Computed values

[r²SCAN] 4H-carborundum, germanium–oxygen defect pair (GeSi–OC), in its lowest form at each charge (remark: not checked against measurements): minimum principal component of the elastic dipole tensor, charge state +2, Fermi level at the valence band maximum (positive for expansion) = -1.9 eV, intermediate principal double-force moment of the defect (elastic dipole, positive = expansive), charge +2, Fermi level at the top of the valence band = 5.0 eV, maximum principal elastic dipole, charge +2, E_F − E_VBM = 0 (positive for expansion) = 5.0 eV
[HSE06-D3(BJ)//r²SCAN+rVV10] 6-fold site of α-AlF3(01-12), reaction Al* + DME(g) → Al(DME)* (DME = 1,2-dimethoxyethane) at a top Al atom (originally bonded to 6 F), 1.92 nm² cell (remark: not checked against measurements): ΔE of ligand uptake = -2.39 eV
[r²SCAN molecular dynamics] copper (111) (clean starting surface, added hydrogen coverage 27.3 nm⁻²), recoil ejection of Cu from the surface, kick along the outward normal to the Cu atom, which has 9 Cu-Cu and 4 Cu-H bonds to the surface and lies 0.98 Å below the highest atom, 0.66 nm² cell at 0 K, one trajectory after a recoil of 6.027 eV, the departing fragment being the kicked atoms with any ligands that hung on them, less any that have broken away (remark: may be off, as the trajectory didn't conserve energy well): Δz_frag at t = 13.58 fs = 0.58 Å, Δz_frag at t = 24.33 fs = 1.03 Å, Δz_frag at t = 37.48 fs = 1.56 Å, Δz_frag at t = 50.68 fs = 2.05 Å, Δz_frag at t = 66.08 fs = 2.55 Å, Δz_frag at t = 83.69 fs = 3.04 Å
[r²SCAN+rVV10//rev-vdW-DF2] elementary step SiI3* → SiI2* + I* on Si-terminated MoSi2(10-11) (hexagonal phase) (remark: not checked against measurements; the surface itself rearranges; an adsorbate has partly split): energy of reaction with all species adsorbed separately = -0.84 eV
[HSE06-D3(BJ)//r²SCAN+rVV10] amorphous-phase SiO2, θ(F) = 4.1 nm⁻², etch step (*O)3SiF + Cl(g) → (*O)2SiClF + *O• (Cl• breaking the Si-O back bond, from the Si side), at a site where one Si atom starts bonded to F at 1.56, O at 1.61, O at 1.62, O at 1.63 Å, 1.45 nm² cell (remark: this method missed its lab check on barriers; one patch of a glass that a learned potential made; one site of one small amorphous model; semilocal DFT tends to lower or remove radicals' barriers; the surface is metastable, as it has a lower form; without the halogen atom's spin-orbit coupling): ΔE_TS (relative to the separated reactants) = 0.97 eV
[HSE06 on r²SCAN geometries] amorphous In-Ga-Zn oxide (In:Ga:Zn = 1:4:1), O atom (bonded to 1 In, 1 Ga and 1 Zn; 2.67 Å from the defect) at an O vacancy holding one H (charge -1; as H on metal; the missing O was bonded to 3 Ga; nearest metals Ga at 1.6 Å, Ga at 1.7 Å, Ga at 2.1 Å, Ga at 3.4 Å and Ga at 3.5 Å) (remark: such values missed their lab check; a learned potential made the glass; metals trap two of the electrons, and in HSE06 such forms are almost never as stable as charge +1): C_Q(¹⁷O) = 5.53 MHz
[rev-vdW-DF2] NiSi deposition via Ni(PF3)4(g) + SiH4(g) → NiSi(s) + 4 PF3(g) + 2 H2(g) (remark: this method missed its lab check, putting depositions too far uphill): thermodynamic driving force as ΔG of reaction at 200 °C, each gas at 1 bar = -2.38 eV, thermodynamic driving force as ΔG of reaction at 300 °C, each gas at 1 bar = -2.95 eV, thermodynamic driving force as ΔG of reaction at 400 °C, each gas at 1 bar = -3.52 eV
[DD-RSH-CAM] sphalerite (zinc(II) sulfide), bismuth on the sulfur site (BiS) (remark: spin-orbit coupling matters here, and is left out; this method missed its lab check): (3+/2+) thermodynamic transition level above the valence band edge = 0.45 eV, (3+/2+) thermodynamic transition level below the conduction band edge = 3.65 eV, (2+/+) thermodynamic transition level above the valence band edge = 0.96 eV, (2+/+) thermodynamic transition level below the conduction band edge = 3.13 eV, (+/0) thermodynamic transition level above the valence band edge = 1.58 eV, (+/0) thermodynamic transition level below the conduction band edge = 2.51 eV